First-principles data

Crystal	Space group	System	Functional	Remark	Result
HfVGa	-	thin (100)-oriented layer, around 9 Å in thickness, indices relative to the ordered structure's axes	r2SCAN	-	density of states within about 0.2 eV of the Fermi level 0.956 states/eV per atom
Fe2Si	P4/mmm	-	r2SCAN	-	density of states within about 0.2 eV of the Fermi level 0.488 states/eV per atom; spin polarisation near the Fermi level -45.49 %; largest spin moment on one atom 2.785 μB
LaAuIn	Pnma	(001) surface, 12.3 Å film	r2SCAN	-	density of states within about 0.2 eV of the Fermi level 0.572 states/eV per atom
Li₂HgHF₆	C2/m	(100) slab, film 8.4 angstroms in thickness	PBEsol	-	density of states within about 0.2 eV of the Fermi level 0.366 states/eV per atom
Ru₄Rh₃Ni	P6̄m2	(112̄0) slab, film 6.7 angstroms in thickness	r2SCAN	-	density of states within about 0.2 eV of the Fermi level 1.166 states/eV per atom; spin polarisation near the Fermi level -7.32 %; largest spin moment on one atom 1.089 μB
Ag₂Al	P4/nmm	(100) slab, film 5.7 angstroms in thickness	PBEsol	-	density of states within about 0.2 eV of the Fermi level 0.309 states/eV per atom
RhAu₄	I4/m	(100) slab, film 9.5 angstroms in thickness	HSEsol	-	density of states within about 0.2 eV of the Fermi level 0.519 states/eV per atom
TaSn₂S₄Se₂	C2/m	2D form, 1 layer thick	rVV10	-	density of states within about 0.2 eV of the Fermi level 0.245 states/eV per atom
Ni3AgSn3	Cm	(010) surface, 10.2 Å film	HSE06	-	density of states within about 0.2 eV of the Fermi level 0.426 states/eV per atom
In₃Se₂S₂	C2/m	(001) slab, film 19.9 angstroms in thickness	r2SCAN+SOC	-	density of states within about 0.2 eV of the Fermi level 0.201 states/eV per atom
RhPdZnGa	F4̄3m	(110) slab, film 17.0 angstroms in thickness	vdW-DF3-opt1	-	density of states within about 0.2 eV of the Fermi level 0.397 states/eV per atom
W₂Mo₅	I4/mmm	-	rVV10	doubtful	density of states within about 0.2 eV of the Fermi level 0.529 states/eV per atom
InAu₂Sb	Pmmn	(100) slab, film 8.8 angstroms in thickness	LDA	-	density of states within about 0.2 eV of the Fermi level 0.332 states/eV per atom
TaRh₃	-	thin (0001)-oriented layer, thickness of about 11 Å, with substitution of the outermost Rh by Co	HSE06	-	density of states within about 0.2 eV of the Fermi level 0.373 states/eV per atom; spin polarisation near the Fermi level -57.59 %; largest spin moment on one atom 1.997 μB
NdRu₂Ge₂	I4/mmm	(100) slab, film 4.2 angstroms in thickness	PBEsol	-	density of states within about 0.2 eV of the Fermi level 1.105 states/eV per atom
Sr2Cu	Pnma	(010) surface, 6.4 Å film	PBEsol	doubtful	density of states within about 0.2 eV of the Fermi level 0.796 states/eV per atom
Ta4CN3	P-6m2	(11-20) surface, 7.4 Å film	r2SCAN+SOC	-	density of states within about 0.2 eV of the Fermi level 0.474 states/eV per atom
Ni₄Zn	I4/m	(101) slab, film 8.9 angstroms in thickness	r2SCAN	-	density of states within about 0.2 eV of the Fermi level 0.906 states/eV per atom; spin polarisation near the Fermi level -64.85 %; largest spin moment on one atom 0.813 μB
Zr₃Ag₅	P4/mmm	-	PBEsol	-	density of states within about 0.2 eV of the Fermi level 0.531 states/eV per atom; shear modulus (Hill average) 37.52 GPa; Young's modulus (Hill average) 101.2 GPa; elastic constant C11 136.6 GPa; elastic constant C12 101.0 GPa; elastic constant C13 102.2 GPa
MoIr₃Al₂	P4/mmm	(110) slab, film 8.1 angstroms in thickness	r2SCAN+SOC	-	density of states within about 0.2 eV of the Fermi level 0.603 states/eV per atom
NbW3Mo	Fmm2	-	HSE06	-	density of states within about 0.2 eV of the Fermi level 0.337 states/eV per atom
Y₃RhPd₂In₂Sn	Amm2	(010) slab, film 13.2 angstroms in thickness	HSE06	-	density of states within about 0.2 eV of the Fermi level 0.506 states/eV per atom
Cu₅Al₂	R3̄m	(101̄1) slab, film 11.5 angstroms in thickness	PBEsol	doubtful: a label or description may not fit the structure that was computed	density of states within about 0.2 eV of the Fermi level 0.327 states/eV per atom
Mg₈Au₃Sn₂	Cmmm	(010) slab, film 20.5 angstroms in thickness	optB88-vdW	-	density of states within about 0.2 eV of the Fermi level 0.413 states/eV per atom